Computed values

r2SCAN+U gives TiAl6Ni6SrO18 (R-3) a calculated bandgap energy of 2.50 eV.
HSE gives MgCu2SiSeS3 (Cm) a cell volume per atom of 19.7 Å^3/atom.
r²SCAN predicts that Cd2AgBaNa2P3 (C222_1) has a cell volume per atom of 24.7 Å^3/atom.
r²SCAN gives PdFe3As8 (P2/m) a magnetic moment of 0.01 μB per atom.
r²SCAN predicts that NaAuO2 (sodium aurate) (C2/m) has a calculated bandgap energy of 1.61 eV.
HSE predicts that AlLiSi7As2 (C2/m) has a lattice contribution to the a-axis thermal conductivity at 300 K (HSE06 + BTE) of 3.30 W/(m K), a lattice contribution to the thermal conductivity along b at 300 K (Boltzmann transport, HSE06 hybrid functional) of 19.52 W/(m K), a lattice thermal cond. κ_latt ∥ c (T = 300 K, HSE06, Boltzmann eq.) of 17.03 W/(m K), a mean free path above which phonons carry half of the heat at 300 K (Boltzmann transport, HSE06) of 60.6 nm, an isotopically pure mean κL at 300 K (HSE06, BTE) of 13.50 W/(m K) and a fractional four-phonon scattering rate Γ4/Γ_tot of heat-carrying phonons at 300 K from the HSE06 Boltzmann transport equation (BTE) of 17.7 %.
HSE gives Ni(BrO3)2 (nickel bromate) (P2_1) (temperature: 300) a fractional four-phonon scattering rate Γ4/Γ_tot of heat-carrying phonons at 300 K from the HSE06 Boltzmann transport equation (BTE) of 43.0 % and a mean free path above which phonons carry half of the heat at 300 K (Boltzmann transport, HSE06) of 6.8 nm.
GGA-PBEsol predicts that MgPdAs (F-43m) has a cell volume per atom of 18.2 Å^3/atom.
r²SCAN predicts that Zr2O (Imma) has a magnetic moment of 0.00 μB per atom.
r²SCAN gives BeV2Si3 (C222_1) (spin-orbit: if heavy) an Allen–Dynes logarithmic average frequency of 30.1 meV and a λ × mean-squared phonon energy from r2SCAN (SOC correction included, if any) of 406 meV².
HSE predicts that GeSb2Te (R3m) has a calculated bandgap energy of 0.21 eV.
r²SCAN gives orthorhombic dinickel silicide(210) (spin-restricted) an E_vac − EF of 5.03 eV. In the lab, Ni2Si (Pnma) shows a work function of 4.94 eV.
HSE gives Ag2BeGeS4 (I-4) a magnetic moment of 0.00 μB per atom.
a fit to the RPA's screening (on r2SCAN's bands) gives AlBi2YO6 (R3) a screening wavenumber of 1.37 Å⁻¹.
Boltzmann equation in the hybrid HSE06 gives Bi2Pb2O7 (Cc) (temperature: 300) an average frequency-normalised phonon broadening at 300 K at the HSE06 level of 8.3 %.
r²SCAN predicts that ThSn4 (P4/mmm) has a shear modulus of elasticity of 23 GPa and an E-modulus of 62 GPa.